First-principles data

1. monoclinic Sn₂(SO₄)F₂·H₂O (P2₁/c): r2SCAN + spin-orbit coupling hole-band spin splitting 0.00 meV, valence-band spin-splitting coefficient α 0.00 eV Å, conduction band spin-splitting energy 0.00 meV, conduction-band spin-splitting constant α 0.00 eV Å
2. CaGe(BO3)2 (C2/c): r2SCAN + spin-orbit coupling hole-band spin splitting 0.00 meV, valence-band spin-splitting coefficient α 0.00 eV Å, conduction band spin-splitting energy 0.00 meV, conduction-band spin-splitting constant α 0.00 eV Å
3. monoclinic PdBi₂Ag₂O₆ (C2/m): r2SCAN + spin-orbit coupling hole-band spin splitting 0.00 meV, valence-band spin-splitting coefficient α 0.00 eV Å, conduction band spin-splitting energy 0.00 meV, conduction-band spin-splitting constant α 0.00 eV Å
4. tetragonal RbCsBr₂ (P4/mmm): r2SCAN + spin-orbit coupling hole-band spin splitting 0.00 meV, valence-band spin-splitting coefficient α 0.00 eV Å, conduction band spin-splitting energy 0.00 meV, conduction-band spin-splitting constant α 0.00 eV Å
5. rhombohedral BaMg₂P₂O₈ (R3̄): r2SCAN + spin-orbit coupling hole-band spin splitting 0.00 meV, valence-band spin-splitting coefficient α 0.00 eV Å, conduction band spin-splitting energy 0.00 meV, conduction-band spin-splitting constant α 0.00 eV Å
6. trigonal Ca₂Br₃Cl (P3̄m1): r2SCAN + spin-orbit coupling hole-band spin splitting 0.00 meV, valence-band spin-splitting coefficient α 0.00 eV Å, conduction band spin-splitting energy 0.00 meV, conduction-band spin-splitting constant α 0.00 eV Å
7. monoclinic C₁₄H₁₄AgN₅O₂ (P2/c): r2SCAN + spin-orbit coupling hole-band spin splitting 0.00 meV, valence-band spin-splitting coefficient α 0.00 eV Å, conduction band spin-splitting energy 0.00 meV, conduction-band spin-splitting constant α 0.00 eV Å
8. InTaF6 (R-3m): r2SCAN + spin-orbit coupling hole-band spin splitting 0.00 meV, valence-band spin-splitting coefficient α 0.00 eV Å, spin-orbit split-off energy of the conduction band 0.43 eV, conduction band spin-splitting energy 0.00 meV, conduction-band spin-splitting constant α 0.00 eV Å